| Crystal | Theory | Result |
|---|---|---|
| Ga-doped a-Ti0.50(Si,Ge)0.50/Si0.5Ge0.5 contact sample 3 (dopant on Si site 2, plane 2, coordination: 2 Ge + 2 Si) | HSE06+SOC | segregation energy with respect to a bulk site -0.679 eV; change in n-type Schottky barrier height 0.169 eV |
| sample 14 of the contact of amorphous Ti0.50Si0.50 on silicon with Si replaced by As at plane 4, site 4 (4 Si neighbours) | PET-MAD (a learned potential, unrelaxed) | segregation energy with respect to a bulk site 0.0203 eV |
| P_Si at the a-Ti0.33(Si,Ge)0.67/Si0.5Ge0.5 contact (sample 2, plane 1, site 2, neighbors: 1 Ti, 2 Ge, 2 Si) | PET-MAD (a learned potential, unrelaxed) | segregation energy with respect to a bulk site -0.37 eV |
| sample 1 of the contact of amorphous Ti0.33Si0.67 on silicon with Si replaced by Ga at plane 2, site 1 (4 Si neighbours) | r2SCAN (VASP, relaxed) | segregation energy with respect to a bulk site -0.626 eV; change in n-type Schottky barrier height 0.201 eV; volume increase due to the dopant 0.293 Å^3 |
| Se in a void of the film (site 1, with 1 Ti and 7 Si as neighbours) at a contact of amorphous Ti0.50Si0.50 on Si, wide sample 6 | PET-MAD (a learned potential, unrelaxed) | segregation energy with respect to a bulk site 1.28 eV |
| sample 11 of the contact of amorphous Ti0.50Si0.50 on silicon with Si replaced by In at plane 4, site 1 (4 Si neighbours) | r2SCAN (VASP, relaxed, force limit: 0.01, spin orbit: False) | segregation energy with respect to a bulk site -0.77 eV; change in n-type Schottky barrier height 0.398 eV; volume increase due to the dopant 7.12 Å^3 |
| S for Ge in plane 1 (site 2, with 1 Ti, 2 Ge and 2 Si as neighbours) at a contact of amorphous Ti0.62(Si,Ge)0.38 on Si0.5Ge0.5, sample 1 | PET-MAD (a learned potential, unrelaxed) | segregation energy with respect to a bulk site -1.41 eV |
| silicon contacted by amorphous Ti0.50Si0.50 (wide sample 1) with P in place of Si at site 1 of plane 3 (4 neighboring Si atoms) | HSE06 (our DFT code, unrelaxed) | segregation energy with respect to a bulk site -0.308 eV; change in n-type Schottky barrier height -0.240 eV |
| B for Si in the film (site 11, with 5 Ti and 3 Si as neighbours) at a contact of amorphous Ti0.33Si0.67 on Si, sample 4 | PET-MAD (a learned potential, unrelaxed) | segregation energy with respect to a bulk site -0.938 eV |
| B_Si point defect with 3 Ti, 2 Ge and 2 Si neighbours in amorphous Ti0.50(Si,Ge)0.50 at its contact with the Si0.5Ge0.5 substrate (site 4 of sample 4) | HSE06+SOC | segregation energy with respect to a bulk site -0.657 eV; change in n-type Schottky barrier height -0.081 eV |
| antimony dopant replacing germanium at site 3 of atomic plane 4 (coordinated by 1 Ge and 3 Si) at the interface between Si0.5Ge0.5 and amorphous Ti0.50(Si,Ge)0.50, sample 8 | r2SCAN (VASP, relaxed, spin orbit: False) | segregation energy with respect to a bulk site -0.459 eV; change in n-type Schottky barrier height -0.739 eV; volume increase due to the dopant 6.93 Å^3 |
| indium dopant replacing germanium at site 3 of atomic plane 3 (coordinated by 2 Ge and 2 Si) at the interface between Si0.5Ge0.5 and amorphous Ti0.50(Si,Ge)0.50, sample 9 | PET-MAD (a learned potential, unrelaxed) | segregation energy with respect to a bulk site 0.0802 eV |
| C_Si defect coordinated to 1 Ni and 3 Si at site 3 in plane 1 of Si/a-Ni0.50Si0.50 junction sample 3 | r2SCAN (VASP, relaxed) | segregation energy with respect to a bulk site 0.476 eV; change in n-type Schottky barrier height -0.0115 eV; volume increase due to the dopant -14.8 Å^3 |
| Sn_Si defect coordinated to 3 Ti and 3 Si at site 4 in plane 2 of Si/a-Ti0.50Si0.50 junction sample 16 | r2SCAN (VASP, relaxed) | segregation energy with respect to a bulk site -0.763 eV; change in n-type Schottky barrier height -0.0293 eV; volume increase due to the dopant 9.88 Å^3 |
| As for Si in the film (site 6, with 2 Ti, 2 Ge and 1 Si as neighbours) at a contact of amorphous Ti0.50(Si,Ge)0.50 on Si0.5Ge0.5, wide sample 6 | PET-MAD (a learned potential, unrelaxed) | segregation energy with respect to a bulk site -0.762 eV |
| substitutional C on Ge site 3 (1 Ni and 3 Ge neighbors) in the film of the amorphous Ni0.50Ge0.50/Ge contact (sample 1) | r2SCAN (VASP, relaxed) | segregation energy with respect to a bulk site -0.644 eV; change in n-type Schottky barrier height 0.0125 eV; volume increase due to the dopant -19.0 Å^3 |